Computed values

Q: What does rev-vdW-DF2 give for the band of the bend of OH bonded to Si (mixed with the Si-O stretch of OH bonded to Si; motion of the slab's own bonds; the lower in wavenumber of 2 such; one mode per cell) at the reacting site after the step O-SiMe3* + Sn(NMe2)4 → O-Sn(NMe2)3* + SiMe3(NMe2) (earlier: SiMe3(NMe2) binds at O-H and loses NMe2 as HNMe2) on α-cristobalite SiO2(101) with 4.9 single silanols per nm² (1.6 nm² cell) (remark: such values missed their lab check in r2SCAN+rVV10; the product may have lower forms)?
A: The ν̃_harm is 969 cm-1.